Computed values

When L10 FeNi [P4/mmm, tetragonal] is calculated with DFT-PBE, the D(E) averaged from about 0.2 eV below to about 0.2 eV above E_F is 0.629 states/eV per atom, the mean Fermi velocity ⟨v_F⟩ is 4.612 10⁵ m/s, the spin polarization near the Fermi level is -44.20 % and the largest atomic spin magnetic moment is 2.664 Bohr magnetons. As measured, Fe0.5Ni0.5 (alloy, Fm-3m) has an ordered moment of 2.6 μB (for Fe, neutron diffraction and magnetometry).